Task: estimate the RPBE//rev-vdW-DF2 result for the reaction CCHCHCCHO* → CCHCHCCO* + H* on Rh(211) (remark: not checked against measurements).
Answer: reaction energy (each species adsorbed separately) -0.14 eV

Q: What does r²SCAN ΔSCF on r²SCAN+rVV10 geometries give for a Cl atom (in Cl3HHfInO2; bonded to Hf; one of 2 alike) of the adsorbed product of the step In-O-H* + HfCl4 → In-O-HfCl3* + HCl (earlier: InMe3 binds at O-H and loses Me as CH4, then H2O replaces the grafted group's Me with OH, releasing CH4 (twice)) on α-cristobalite SiO2(101) with 4.9 single silanols per nm² (coverage 0.61 per nm²) (remark: not checked against measurements; the product may have lower forms)?
A: The core-level Cl 2p3/2 binding-energy shift (relative to Cl bonded to Hf in gaseous HfCl4) is -1.80 eV, the initial-state part of the Cl 2p3/2 shift (relative to Cl bonded to Hf in gaseous HfCl4) is -1.09 eV and the final-state (screening) part of the Cl 2p3/2 shift (relative to Cl bonded to Hf in gaseous HfCl4) is -0.71 eV.

Q: What does r²SCAN on r²SCAN+rVV10 geometries give for a slab model of the orthorhombic Pca21 HfO₂ (101) surface (free-standing, 8 cation layers) (polar axis c, with 3 H2O taken up on each face per 36 Å² cell) (remark: not checked against measurements; includes the effect of the field from its faces' net charge; it may have no barrier to the lower form; only metastable)?
A: The excess energy per surface area (mean of both faces, relative to the crystal and free H2O at 0 K) is 0.153 J/m² and the energy relative to the bulk monoclinic (P21/c) phase and free H2O at 0 K is 105.2 meV per cation.

Task: estimate the r²SCAN+rVV10 result for Mg and Hf co-doped wurtzite AlN (8.33% and 8.33% of cation sites, respectively) ((0001) film at +2% biaxial strain, one quasi-random Al40Mg4Hf4N48 cell) (remark: this method missed its lab check).
Answer: optical permittivity perpendicular to c 4.53 and optical permittivity along c 4.77

Task: estimate the HISS result for an O vacancy near the SiO₂/polar-GaN interfaces (4.8 Å into the amorphous SiO2 from interface 2, the N face, (000-1), of GaN against SiO2, at a site bonded to 2 Si) (remark: one site in one model; a metastable level in HSE06; a nearby site is lower; a lower state of another sort isn't counted; the same calculation in HSE06 missed its lab check).
Answer: transition level above valence band of GaN (+2/+1) 1.84 eV

Q: What does r2SCAN give for NiAl (CsCl prototype), Σ3 (112)[11̄0] symmetric tilt grain boundary, S on Al site (substituting for Al 3.6 Å from the boundary plane, one solute atom per 0.80 nm²) (remark: not checked against measurements)?
A: The segregation energy from a substitutional site in bulk NiAl (negative if bound) is -0.01 eV.

Task: estimate the ωB97M-V//r²SCAN+rVV10 result for AlCl₃/hydroxylated m-ZrO₂(1̄11), bridging OH density 4.5 nm⁻² (coverage 0.75 per nm², intact) (remark: not checked against measurements; counts from the monomer, though the vapour can be largely dimers; a bond of the surface opens).
Answer: adsorption energy (negative if bound) -3.81 eV

Q: What does r²SCAN ΔSCF give for an In atom (with a share of the trapped electrons; neighbours O at 2.13, 2.18 and 2.21 Å; nearest metal In at 2.74 Å; 2.69 Å from the defect) at interstitial H (charge -1; as a hydroxyl; nearest metals Ga at 2.5 Å, In at 2.6 Å, In at 2.7 Å, Ga at 2.8 Å and In at 3.1 Å) in amorphous multicomponent oxide with In, Ga and Zn cations in a mole ratio of 4:1:1 (remark: not checked against measurements; a learned potential made the glass; metals trap two of the electrons, and in HSE06 such forms are almost never as stable as charge +1; includes a lasting rearrangement of the glass; without the cell's charged background, about 0.2 eV higher per unit of positive charge)?
A: The core-level In 3d binding-energy shift (relative to its element's mean in the defect-free film) is -0.08 eV.

Task: estimate the PBEsol ΔSCF on HSE06 geometries result for a Si atom (bonded to 1 H at 1.73 Å and 4 Si at 2.33 to 2.52 Å; bonded to the added H; 7.4 Å into the Si from the Si/SiO2 interface at the channel's upper face) at interstitial H (charge -1; 7.4 Å into the Si from the Si/SiO2 interface at the channel's lower face) in a stack of HfO₂/SiO₂/Si(001) (remark: atoms' shifts narrowly missed their lab check; one small model of the interface; the frozen core made Si's shifts 12% too large in test molecules).
Answer: core-level Si 2p binding-energy shift (relative to the mean line inside the Si without the defect) -0.38 eV, initial-state part of the Si 2p shift (relative to the mean line inside the Si without the defect) -0.39 eV and final-state (screening) part of the Si 2p shift (relative to the mean line inside the Si without the defect) 0.01 eV

Task: estimate the r²SCAN+rVV10 result for B and Y co-doped wurtzite AlN (12.5% and 12.5% of cation sites, respectively) (stress-free, one quasi-random Al36B6Y6N48 cell, lowest unconstrained path found for polarization reversal in 48 formula units) (remark: not checked against measurements).
Answer: switching barrier 47.5 meV per formula unit

Q: What does RPBE//rev-vdW-DF2 give for Ir(211) carrying a 1,3-cyclohexadiene adlayer (1.09 nm² cell, chd: 1,3-cyclohexadiene) (remark: not checked against measurements)?
A: The mean adsorption energy per adsorbate (negative if bound) (0.9 per nm²) is -2.04 eV, the mean adsorption energy per adsorbate (negative if bound) (1.8 per nm²) is -1.87 eV and the mean adsorption energy per adsorbate (negative if bound) (2.7 per nm²) is -1.18 eV.

Q: What does harmonic transition-state theory on optB88-vdW//rev-vdW-DF2 give for the reaction SiCl2I2* → SiClI2* + Cl* on Ni-terminated δ-Ni2Si(100) (axes b < a < c) (remark: the same calculation in rev-vdW-DF2 missed its lab check on barriers; the saddle is mainly another motion than the bond's breaking)?
A: The log10 of the forward rate constant in s⁻¹ (200 °C) is 9.7, the log10 of the forward rate constant in s⁻¹ (300 °C) is 10.2, the log10 of the forward rate constant in s⁻¹ (400 °C) is 10.6 and the log10 of the reaction probability per collision from the gas (300 °C) is 0.0.

Q: What does PBE0-D3(BJ)//ωB97X-D3(BJ) give for gaseous CuClBr (name: bromochlorocopper) (remark: not checked against measurements)?
A: The adiabatic ionization energy (the cation is rearranged) is 10.28 eV.

Task: estimate the transition-state theory on rev-vdW-DF2//r²SCAN+rVV10 result for the reaction [C4H10O3P]H* + MoO2Cl2 → [C4H10O3P]MoOCl2(OH)* at a full inhibitor layer of butylphosphonic acid (bound by BuPO3H2 → PC4H10O3* + ½ H2; 5.4 per nm²) on bare (110) face of tungsten (1.48 nm² cell, gas at 10 Pa) (remark: not checked against measurements; the adsorbed precursor is ionized, so this holds only at about one per cell; with estimated vibrations).
Answer: Arrhenius activation energy of the reaction from the adsorbed state (400 °C) 0.98 eV, log10 of the rate constant of the reaction from the adsorbed state in s⁻¹ (400 °C) 4.3 and log10 of the forward rate per site in s⁻¹, ignoring the reverse reaction (400 °C) -2.2

Q: What does ωB97M-V//ωB97X-D3(BJ) give for the gas-phase reaction WClBr₂⁻ → WClBr⁻ + Br (remark: not checked against measurements; a ground state's spin is unsure)?
A: The dissociation energy at 0 K is 3.89 eV.

Task: estimate the optB88-vdW//r²SCAN+rVV10 result for MoCl5 adsorbed on a full inhibitor layer of dichlorodimethylsilane (bound by SiMe2Cl2 + H* → SiC2H6Cl* + HCl; 2.6 per nm²) on amorphous Si₃N₄ with 4.3×10¹⁴ cm⁻² NH₂ and 4.3×10¹⁴ cm⁻² NH (1.16 nm² cell) (remark: not checked against measurements; its electronic state is in doubt; one patch of a glass that a learned potential made; the slab has a lower form).
Answer: molecular adsorption energy (negative if bound) -0.78 eV

Q: What does PBEsol on HSE06 geometries give for Feᵢ in hexagonal gallium nitride (charge +1, spin 3/2, about C3v symmetry, nucleus: Ga with 4 N at 1.94 to 1.95 Å, 4.04 Å from the atom with the most spin, mean of 3 alike)?
A: The quadrupole coupling eQVzz/h of ⁶⁹Ga is 6.80 MHz and the net spin on the atom (in its Voronoi cell) is 0.013 electrons.

Q: What does r²SCAN with semicore states give for an O atom (bonded to 3 In and 1 Zn at 2.07 to 2.20 Å) in amorphous multicomponent oxide with In, Ga and Zn cations in a mole ratio of 4:2:3 (defect-free, quenched sample 1) (remark: such values missed their lab check; a learned potential made the glass)?
A: The quadrupole coupling C_Q of ¹⁷O is -1.83 MHz.

Task: estimate the ωB97M-V//ωB97X-D3(BJ) result for the reaction SiH₃(OAc)(g) + e⁻ → SiH₃⁺(g) + OAc(g) + 2e⁻ (remark: not checked against measurements).
Answer: thermochemical threshold energy at 0 K 12.93 eV

Task: estimate the rev-vdW-DF2 result for the dissociation of adsorbed CH₃NC into adsorbed CH₂NC and H on Mo(110) (remark: not checked against measurements).
Answer: reaction energy (each species adsorbed separately) 0.01 eV

Q: What does optB88-vdW//rev-vdW-DF2 give for NH_ads → H_ads + N_ads on the (0001) surface of cobalt (remark: the same calculation in rev-vdW-DF2 missed its lab check)?
A: The activation barrier from the adsorbed reactant is 1.23 eV.

Q: What does r2SCAN give for a Ge vacancy near the interface of SiO2 on Si0.75Ge0.25(001) strained to Si (7.7 Å into the Si0.75Ge0.25 from interface 1, at a site bonded to 1 Ge + 3 Si) (remark: one site in one model; the same calculation in HSE06 missed its lab check)?
A: The effective correlation energy U (charge +1) is 0.41 eV.

Q: What does optB88-vdW//r²SCAN+rVV10 give for the reaction Hf(NMe2)4 → C8H23HfN4* + H* (by C-H scission; Hf(NMe2)4 = tetrakis(dimethylamido)hafnium) at a full inhibitor layer of butanethiol (bound by BuSH → C4H9S* + ½ H2; 5.7 per nm²), less one molecule per cell, on bare (0001) face of ruthenium (1.57 nm² cell) (remark: not checked against measurements; an unconfirmed saddle)?
A: The transition-state energy (relative to the separated reactants) is 1.40 eV, the activation barrier (from the adsorbed state) is 2.33 eV and the shift of the transition-state energy by the inhibitor (inhibited less uninhibited surface, each at its best site) is 4.13 eV.

Q: What does CCSD(T)//ωB97X-D3(BJ) give for the protonolysis reaction AlCl₃(g) + HCOOH(g) → Al(HCOO)Cl₂(g) + HCl(g) (remark: the same calculation in ωB97M-V missed its lab check on activation energies)?
A: The activation enthalpy at 298 K (from separated reactants, singlet path) is -27.5 kJ/mol.

Q: What does r2SCAN give for an O atom (of a hydroxyl; neighbours In at 2.15 Å (which has 6 O), In at 2.24 Å (6 O), In at 2.39 Å (5 O); H at 0.981 Å; 0.98 Å from the defect) at interstitial H (charge +1; as a hydroxyl; nearest metals Ga at 2.6 Å, In at 2.6 Å, Ga at 2.7 Å, In at 2.8 Å and In at 3.0 Å) in amorphous multicomponent oxide with In, Ga and Zn cations in a mole ratio of 2:3:1 (remark: such values missed their lab check; a learned potential made the glass)?
A: The quadrupole coupling C_Q of ¹⁷O is -5.37 MHz and the field-gradient asymmetry η is 0.05.

Q: What does r²SCAN + spin-orbit coupling + Boltzmann transport with a constant mean free path give for cubic Nb₃Sb (space group Pm3̄n) (r2SCAN structure) (remark: the same calculation in r2SCAN missed its lab check; the mean Hall coefficient's sign depends on the scattering that is assumed)?
A: The ordinary weak-field Hall coefficient at 295 K (negative if electron-like) is 5.35 ×10⁻¹⁰ m³/C.

Q: What does HISS give for Ir on Ga's site in CuAu-I ordered InGaAs2 (space group P-4m2) (net spin 1 μB at charge +1 and 2 μB at charge 0) (remark: the spin is unsure; such values missed their lab check)?
A: The relaxation energy (charge +1, from the geometry of charge 0) is 0.18 eV, the Huang Rhys factor (charge +1, from the geometry of charge 0) is 13, the effective phonon energy (charge +1, along the +1/0 configuration coordinate) is 13 meV, the relaxation energy (charge 0, from the geometry of charge +1) is 0.18 eV, the Huang Rhys factor (charge 0, from the geometry of charge +1) is 13 and the effective phonon energy (charge 0, along the +1/0 configuration coordinate) is 13 meV.

Q: What does r2SCAN give for the Si adatom on the mixed Pd/Si-terminated Pd₂Si(0001) surface (Fe₂P structure) (ideal cut, lowest-energy termination) (remark: not checked against measurements; the crystal distorts easily, so it may depend on the cell)?
A: The magnitude of the saddle's imaginary frequency is 3.0 THz.

Q: What does PBEsol on r²SCAN+rVV10 geometries give for a (001)-oriented ferroelectric BaTiO₃ film (P4mm) sandwiched between short-circuited cobalt-terminated CoAl(001) electrodes (17 cation planes thick, ending in TiO2, CsCl-type CoAl strained to fit the film, abrupt single-domain model) (remark: the same calculation in r2SCAN+rVV10 missed its lab check; carriers spilled into the film in r2SCAN+rVV10, so barriers and fields reflect a pinned band edge, not the interface; includes any change in the interface's bonding)?
A: The change in the electron barrier on polarization switching (pointing away from the electrode minus toward it) is 0.59 eV.

Q: What does r2SCAN give for S substituting for Si at the (114)[1-10] symmetric tilt grain boundary in C11b MoSi2 (most stable site, one solute atom per 0.81 nm²)?
A: The shortest S-Mo distance from the solute is 2.31 Å, the shortest S-Si distance from the solute is 2.35 Å, the Bader charge of the S solute is -0.99 e and the Voronoi volume of the S solute is 14.9 Å³.

Q: What does PBE0-D3(BJ)//ωB97X-D3(BJ) give for the gas-phase ion-pair formation e⁻ + AlH(NH2)2 → AlH(NH2)⁺ + NH2⁻ + e⁻ (remark: not checked against measurements)?
A: The thermochemical threshold energy at 0 K is 10.80 eV.

Q: What does scalar-relativistic ωB97M-V give for an isolated system of one neutral selenium atom and one neutral strontium atom (lowest electronic state found, relative to the separate atoms) (remark: not checked against measurements)?
A: The interaction energy (2.2 Å apart) is -1.653 eV and the interaction energy (2.4 Å apart) is -2.705 eV.